First-principles data

rhombohedral Sb2Te3 in R-3m, Ca on Sb's site by r2SCAN+rVV10 with HSE06 band edges (remark: this method missed its lab check) => max. stable charge state q 0.00 e, lowest thermodynamically stable charge state -1 e
tetragonal perovskite barium titanate, substitutional Mo on the Ba site (Mo_Ba) by hybrid DFT (HSE06) (remark: the perfect host is probably unstable at 0 K; a further charge may be stable) => max. stable charge state q 4 e, lowest thermodynamically stable charge state 0.00 e
B-Nb2O5 in C2/c, Ir on Nb's site by DD-RSH-CAM => max. stable charge state q 3 e, lowest thermodynamically stable charge state -2 e
gallium phosphide, interstitial Mn (Mnᵢ) by hybrid DFT (HSE06) (remark: a lower state may be missing; this method missed its lab check) => max. stable charge state q 2 e, lowest thermodynamically stable charge state 0.00 e
cubic ordered Mg₀.₂₅Zn₀.₇₅Se in P-43m, interstitial Ta (Taᵢ), alloy with ordered site occupancies by r2SCAN with HSE06 band edges (remark: a lower state may be missing; a charge may not be stable; a further charge may be stable) => max. stable charge state q 5 e
Al7BN8 in Cm, interstitial Fe, an ordered alloy by hybrid DFT (HSE06) (remark: a lower state may be missing; this method missed its lab check) => max. stable charge state q 3 e
ordered Hf₀.₅Zr₀.₅O₂ in Cmmm, substitutional Ce on the Hf site (Ce_Hf) by r2SCAN with HSE06 band edges (remark: not checked against measurements) => max. stable charge state q 0.00 e, lowest thermodynamically stable charge state -1 e
ferroelectric lithium tantalate, substitutional Cd on the Li site (Cd_Li) by r2SCAN with HSE06 band edges (remark: a further charge may be stable; this method missed its lab check) => max. stable charge state q 1 e, lowest thermodynamically stable charge state 0.00 e
cubic ordered Ga₀.₇₅Al₀.₂₅P in P-43m, substitutional Se on the P site (Se_P), alloy with ordered site occupancies by r2SCAN with HSE06 band edges (remark: a further charge may be stable; this method missed its lab check) => max. stable charge state q 1 e, lowest thermodynamically stable charge state 0.00 e
tellurobismuthite (bismuth telluride), interstitial Au (Auᵢ) by hybrid DFT (HSE06) (remark: a lower state may be missing; a charge may not be stable; a further charge may be stable; this method missed its lab check) => max. stable charge state q 3 e
rock-salt lead sulfide, interstitial F (Fᵢ) by DD-RSH-CAM (remark: a lower state may be missing; this method missed its lab check) => max. stable charge state q 0.00 e, lowest thermodynamically stable charge state -1 e
rock-salt lead selenide in Fm-3m, substitutional Zr on the Pb site (Zr_Pb) by DD-RSH-CAM (remark: a further charge may be stable; this method missed its lab check) => max. stable charge state q 2 e, lowest thermodynamically stable charge state 0.00 e
tetragonal zirconium silicate in I4₁/amd, substitutional B on the Si site (B_Si) by r2SCAN with HSE06 band edges (remark: this method missed its lab check) => max. stable charge state q 1 e, lowest thermodynamically stable charge state -1 e
triclinic ordered GeSe₀.₇₅S₀.₂₅ in P-1, substitutional P on the Ge site (P_Ge), chemically ordered alloy, 2i lattice site, coordination shell of 1 S and 2 Se with mean radius 2.53 Å by DD-RSH-CAM (remark: this method missed its lab check) => max. stable charge state q 1 e, lowest thermodynamically stable charge state -1 e
wurtzite BeO in P63mc, Se on O's site by hybrid DFT (HSE06) (remark: a further charge may be stable; the carriers may be the host's own; a charge may not be stable) => max. stable charge state q 6 e
zinc-blende ZnS in F-43m, Zr on Zn's site by DD-RSH-CAM => max. stable charge state q 2 e, lowest thermodynamically stable charge state 0.00 e
luzonite Ga3AlAs4 in P-43m, interstitial Ag, an ordered alloy by r2SCAN with HSE06 band edges (remark: a lower state may be missing) => max. stable charge state q 1 e
rhombohedral perovskite lanthanum aluminate, interstitial Ru (Ruᵢ) by hybrid DFT (HSE06) (remark: a lower state may be missing; a further charge may be stable; this method missed its lab check) => max. stable charge state q 4 e, lowest thermodynamically stable charge state 0.00 e
tetragonal lead titanate, substitutional P on the O site (P_O), substitutional on Wyckoff letter c (multiplicity 2), titanium coordination number 2, mean neighbour distance 1.97 Å by hybrid DFT (HSE06) (remark: a further charge may be stable; not checked against measurements) => max. stable charge state q 7 e, lowest thermodynamically stable charge state -1 e
monoclinic BiSbTe₃ in P2/m, substitutional Ba on the Bi site (Ba_Bi), alloy with ordered site occupancies by r2SCAN+rVV10 with HSE06 band edges (remark: this method missed its lab check) => max. stable charge state q 0.00 e, lowest thermodynamically stable charge state -1 e
1T-HfS2 in P-3m1, Rh on Hf's site by hybrid DFT (HSE06) (remark: a charge may not be stable; a lower state may be missing; a further charge may be stable) => max. stable charge state q 0.00 e
cubic ordered AlSb₀.₇₅As₀.₂₅ in P-43m, substitutional Cr on the Al site (Cr_Al), alloy with ordered site occupancies by DD-RSH-CAM (remark: this method missed its lab check) => max. stable charge state q 0.00 e, lowest thermodynamically stable charge state -1 e
cubic ordered Ga₀.₂₅Al₀.₇₅P in P-43m, interstitial Ar (Arᵢ), alloy with ordered site occupancies by r2SCAN with HSE06 band edges (remark: the carriers may be the host's own; a lower state may be missing) => max. stable charge state q 2 e, lowest thermodynamically stable charge state 0.00 e
monoclinic YAl₃N₄ in Cm, substitutional Br on the N site (Br_N), ordered-alloy cell, site 2a, Al coordination number 4, mean interatomic distance to these Al atoms 2.02 Å by hybrid DFT (HSE06) (remark: a further charge may be stable; a lower state may be missing) => max. stable charge state q 2 e, lowest thermodynamically stable charge state 0.00 e
Dy2O3 in Ia-3, interstitial K by DD-RSH-CAM (remark: a lower state may be missing; the carriers may be the host's own; a further charge may be stable; this method missed its lab check) => max. stable charge state q 1 e, lowest thermodynamically stable charge state 0.00 e
tetragonal hafnium oxide in P4₂/nmc, substitutional La on the Hf site (La_Hf) by hybrid DFT (HSE06) (remark: not checked against measurements) => max. stable charge state q 1 e, lowest thermodynamically stable charge state -2 e
cubic ordered Ga₀.₈₇₅Al₀.₁₂₅As in F-43m, substitutional Zn on the Ga site (Zn_Ga), site 24g of an ordered alloy, 4 As neighbours, ⟨d⟩ = 2.46 Å by r2SCAN with HSE06 band edges (remark: this method missed its lab check) => max. stable charge state q 0.00 e, lowest thermodynamically stable charge state -1 e
cubic ordered In₀.₂₅Al₀.₇₅P in P-43m, substitutional Ce on the In site (Ce_In), alloy with ordered site occupancies by hybrid DFT (HSE06) (remark: a charge may not be stable; not checked against measurements) => max. stable charge state q 1 e, lowest thermodynamically stable charge state 0.00 e
orthorhombic silicon carbodiimide nitride in Aea2, interstitial W (Wᵢ) by hybrid DFT (HSE06) (remark: a lower state may be missing; the carriers may be the host's own; a charge may not be stable; this method missed its lab check) => max. stable charge state q 3 e, lowest thermodynamically stable charge state -3 e
cubic ordered Mg₀.₁₂₅Zn₀.₈₇₅Se in F-43m, substitutional B on the Mg site (B_Mg), alloy with ordered site occupancies by r2SCAN with HSE06 band edges (remark: this method missed its lab check) => max. stable charge state q 1 e, lowest thermodynamically stable charge state 0.00 e
cubic ordered AlSb₀.₁₂₅As₀.₈₇₅ in F-43m, substitutional B on the As site (B_As), alloy with ordered site occupancy, 4b crystallographic site with 4 adjacent aluminum atoms, 2.48 Å away on average by hybrid DFT (HSE06) (remark: a further charge may be stable) => max. stable charge state q 0.00 e, lowest thermodynamically stable charge state -2 e
Aurivillius-phase strontium bismuth tantalate in Cmc2₁, interstitial Mn (Mnᵢ) by hybrid DFT (HSE06) (remark: a lower state may be missing; the carriers may be the host's own; a charge may not be stable; a further charge may be stable; this method missed its lab check) => max. stable charge state q 7 e